Formula, Case, Functional, Remark, Result
gaseous GeMe3(NEtMe), name: (ethylmethylamino)trimethylgermane, G0W0@ωB97X-D3(BJ)//ωB97X-D3(BJ), not checked against measurements, "binding energy of occupied level 14 (counted from the highest, with levels of like energy grouped) 21.5 eV; binding energy of occupied level 15 (counted from the highest, with levels of like energy grouped) 22.0 eV; binding energy of occupied level 16 (counted from the highest, with levels of like energy grouped) 22.8 eV; binding energy of occupied level 17 (counted from the highest, with levels of like energy grouped) 23.7 eV; binding energy of occupied level 18 (counted from the highest, with levels of like energy grouped) 27.2 eV"
gaseous ZnCl2(PMe3), name: dichloro(trimethylphosphine)zinc, G0W0@ωB97X-D3(BJ)//ωB97X-D3(BJ), not checked against measurements, "binding energy of occupied level 14 (counted from the highest, with levels of like energy grouped) 23.3 eV; binding energy of occupied level 15 (counted from the highest, with levels of like energy grouped) 23.7 eV; binding energy of occupied level 16 (counted from the highest, with levels of like energy grouped) 25.5 eV"
gaseous BH2(NHtBu), name: (tert-butylamino)borane, G0W0@ωB97X-D3(BJ)//ωB97X-D3(BJ), not checked against measurements, "binding energy of occupied level 14 (counted from the highest, with levels of like energy grouped) 22.6 eV; binding energy of occupied level 15 (counted from the highest, with levels of like energy grouped) 24.7 eV; binding energy of occupied level 16 (counted from the highest, with levels of like energy grouped) 28.1 eV"
gaseous Mg(NEt2)(OH), name: (diethylamido)(hydroxo)magnesium, G0W0@ωB97X-D3(BJ)//ωB97X-D3(BJ), not checked against measurements, "binding energy of occupied level 14 (counted from the highest, with levels of like energy grouped) 19.0 eV; binding energy of occupied level 15 (counted from the highest, with levels of like energy grouped) 20.1 eV; binding energy of occupied level 16 (counted from the highest, with levels of like energy grouped) 22.8 eV; binding energy of occupied level 17 (counted from the highest, with levels of like energy grouped) 24.4 eV; binding energy of occupied level 18 (counted from the highest, with levels of like energy grouped) 26.9 eV; binding energy of occupied level 19 (counted from the highest, with levels of like energy grouped) 29.0 eV"
gaseous InCl2(NiPr2), name: dichloro(diisopropylamido)indium, G0W0@ωB97X-D3(BJ)//ωB97X-D3(BJ), not checked against measurements, "binding energy of occupied level 14 (counted from the highest, with levels of like energy grouped) 14.5 eV; binding energy of occupied level 15 (counted from the highest, with levels of like energy grouped) 15.0 eV; binding energy of occupied level 16 (counted from the highest, with levels of like energy grouped) 15.4 eV; binding energy of occupied level 17 (counted from the highest, with levels of like energy grouped) 16.1 eV; binding energy of occupied level 18 (counted from the highest, with levels of like energy grouped) 16.6 eV; binding energy of occupied level 19 (counted from the highest, with levels of like energy grouped) 19.0 eV"
gaseous ZnEt2(SMe2), name: (dimethyl sulfide)diethylzinc, G0W0@ωB97X-D3(BJ)//ωB97X-D3(BJ), not checked against measurements, "binding energy of occupied level 14 (counted from the highest, with levels of like energy grouped) 15.2 eV; binding energy of occupied level 15 (counted from the highest, with levels of like energy grouped) 15.5 eV; binding energy of occupied level 16 (counted from the highest, with levels of like energy grouped) 15.6 eV; binding energy of occupied level 17 (counted from the highest, with levels of like energy grouped) 15.6 eV; binding energy of occupied level 18 (counted from the highest, with levels of like energy grouped) 15.8 eV; binding energy of occupied level 19 (counted from the highest, with levels of like energy grouped) 15.9 eV"
gaseous Sn(nBu)Cl3, name: butyltrichlorotin, G0W0@ωB97X-D3(BJ)//ωB97X-D3(BJ), not checked against measurements, "binding energy of occupied level 14 (counted from the highest, with levels of like energy grouped) 19.9 eV; binding energy of occupied level 15 (counted from the highest, with levels of like energy grouped) 21.3 eV; binding energy of occupied level 16 (counted from the highest, with levels of like energy grouped) 23.9 eV; binding energy of occupied level 17 (counted from the highest, with levels of like energy grouped) 24.7 eV; binding energy of occupied level 18 (counted from the highest, with levels of like energy grouped) 25.6 eV; binding energy of occupied level 19 (counted from the highest, with levels of like energy grouped) 25.7 eV"